First-principles data

* trigonal ZrHfSnTe6 [P3m1]: DFT-LDA density of states within about 0.2 eV of the Fermi energy 0.361 states/eV per atom
* AlB3N3P [Amm2]: SCAN density of states within about 0.2 eV of the Fermi energy 0.144 states/eV per atom
* Hf$_2$CSe MAX phase: DFT-LDA density of states within about 0.2 eV of the Fermi energy 0.164 states/eV per atom
* Hf4MnCu [P4/mmm]: MS-B86bl density of states within about 0.2 eV of the Fermi energy 0.944 states/eV per atom, max. atomic spin moment m$_s$ 0.000 μ_B
* tetragonal TaNbPd$_3$ [P4mm, tetragonal], lattice parameters set to TaNbNi$_3$ values: OFR2 density of states within about 0.2 eV of the Fermi energy 0.635 states/eV per atom
* MoPdNi2Ge2 [P4mm], +5.4% shear strain between [110] and [001]: HSE06 hybrid DFT density of states within about 0.2 eV of the Fermi energy 0.410 states/eV per atom
* cubic VRhTe [F-43m, cubic]: WC density of states within about 0.2 eV of the Fermi energy 1.331 states/eV per atom, mean Fermi velocity ⟨v$_F$⟩ 1.692 10⁵ m/s, spin polarization around the Fermi energy 99.96 %, max. atomic spin moment m$_s$ 1.853 μ_B
* orthorhombic IrCu$_2$Al$_4$ [Cmmm, orthorhombic], under an applied pressure of 6 GPa: r2SCAN meta-GGA density of states within about 0.2 eV of the Fermi energy 0.221 states/eV per atom
* orthorhombic Sr$_2$Au$_3$Ag$_4$ [Fmmm, orthorhombic], +0.75% uniaxial deformation along [001]: r2SCAN meta-GGA density of states within about 0.2 eV of the Fermi energy 0.333 states/eV per atom, strain energy 0.358 meV/atom, uniaxial stress (tension positive) 0.575 GPa
* tetragonal HfZnBi [I4/mmm, tetragonal], under +3% shear between [110] and [001]: DFT (PBEsol) density of states within about 0.2 eV of the Fermi energy 0.450 states/eV per atom, strain energy 2.258 meV/atom, shear stress τ 1.099 GPa
* orthorhombic Pb$_2$HgTe$_3$ [Immm, orthorhombic]: BLYP density of states within about 0.2 eV of the Fermi energy 0.335 states/eV per atom
* Nb5W4Co [P4/mmm]: DFT (PBEsol) density of states within about 0.2 eV of the Fermi energy 0.744 states/eV per atom
* 2H-tantalum(IV) selenide [P6$_3$/mmc, hexagonal], -1% uniaxial deformation along [11-20]: optB88-vdW density of states within about 0.2 eV of the Fermi energy 0.827 states/eV per atom
* trigonal RePt$_2$SSe$_5$ [P3m1, trigonal]: BEEF-vdW (remark: doubtful: it relaxed to a cell whose proportions differ from the given one's by over 8%) density of states within about 0.2 eV of the Fermi energy 0.360 states/eV per atom, spin polarization around the Fermi energy 67.98 %, max. atomic spin moment m$_s$ 0.919 μ_B
* rhombohedral Pt (platinum) [R-3m, rhombohedral]: DFT (PBEsol) density of states within about 0.2 eV of the Fermi energy 1.831 states/eV per atom, mean Fermi velocity ⟨v$_F$⟩ 3.523 10⁵ m/s
* trigonal Hf$_3$S$_2$Se$_2$Te$_2$ [P3m1, trigonal]: r2SCAN+D3(BJ) density of states within about 0.2 eV of the Fermi energy 0.160 states/eV per atom
* rhombohedral Au$_2$CuGe$_4$ [R-3m, rhombohedral]: WC density of states within about 0.2 eV of the Fermi energy 0.402 states/eV per atom
* hexagonal SrAuAs [P-6m2, hexagonal], +2.4% biaxial strain in (0001), no Poisson relaxation: DFT-LDA density of states within about 0.2 eV of the Fermi energy 0.039 states/eV per atom, strain energy 18.47 meV/atom, mean in-plane normal stress in the tension-positive convention 5.077 GPa
* CuZr [Pm-3m], +4.5% uniaxial strain along [111], other dimensions held: DFT (PBEsol) density of states within about 0.2 eV of the Fermi energy 1.419 states/eV per atom, mean Fermi velocity ⟨v$_F$⟩ 2.882 10⁵ m/s, strain energy 17.62 meV/atom, uniaxial stress (tension positive) 7.277 GPa
* trigonal HfZrNi$_2$Au$_2$Al$_2$ [P3m1, trigonal]: DFT (PBEsol) density of states within about 0.2 eV of the Fermi energy 0.487 states/eV per atom
* tetragonal In$_5$CN$_4$ [I4/m, tetragonal], under biaxial strain of +2.25% in the (110) plane: GAM density of states within about 0.2 eV of the Fermi energy 0.521 states/eV per atom
* orthorhombic ScBi$_2$Sb [Cmc2$_1$, orthorhombic]: r2SCAN meta-GGA density of states within about 0.2 eV of the Fermi energy 0.500 states/eV per atom, G$_H$ 21.68 GPa, VRH Young's modulus 57.04 GPa, polycrystalline Poisson's ratio ν (Hill average) 0.316, polycrystalline longitudinal sound velocity 3.031 km/s, transverse wave speed c$_T$ in a polycrystalline solid 1.574 km/s
* MnV2S6 [C2/m]: MS0 (remark: doubtful) density of states within about 0.2 eV of the Fermi energy 0.233 states/eV per atom, spin polarization around the Fermi energy -52.84 %, max. atomic spin moment m$_s$ 2.111 μ_B
* tetragonal Nb$_5$Ni$_2$ [I4/mmm, tetragonal]: HSEsol density of states within about 0.2 eV of the Fermi energy 0.774 states/eV per atom